Computed values

With HSE06+D3(BJ), we obtain for C5H5NO3S in P21/c (remark: without LO-TO splitting) a highest optical phonon frequency at Γ of 3274 1/cm. With PET-OMat-S (machine-learned potential), we obtain for the Os-Pd compound Os₃Pd₄ in C2/m (remark: without LO-TO splitting) a highest optical phonon frequency at Γ of 222 1/cm. With PET-MAD-S 1.6 (machine-learned potential), we obtain for Ag₃AuCd₂Ge₂S₄Se₄ in C2 (remark: without LO-TO splitting) a highest optical phonon frequency at Γ of 357 1/cm. With PET-MAD-S 1.6 (machine-learned potential), we obtain for BeAg₂GeS₄ in I4̄2m (remark: without LO-TO splitting) a highest optical phonon frequency at Γ of 562 1/cm.